CrN (space group Pnma)
functional: DFT-r2SCAN
density of states within about 0.4 eV of the Fermi level: 0.627 states/eV per atom

Nb2S3 (space group P21/m)
functional: DFT (LDA)
remark: doubtful: the cell's symmetry or starting geometry may have kept it from a lower structure
density of states within about 0.4 eV of the Fermi level: 0.496 states/eV per atom

La2O2STe (space group C2/m), 4:4 superlattice
functional: DFT-r2SCAN
density: 6.011 g/cm³
mean distance to the nearest neighbour: 2.399 Å
lattice constant a: 6.175 Å
lattice constant b: 13.71 Å
lattice constant c: 12.25 Å
β of the conventional cell: 90.26 °

cubic AsB (space group F-43m)
functional: DD-PBE0
median energy of the optical transitions: 6.442 eV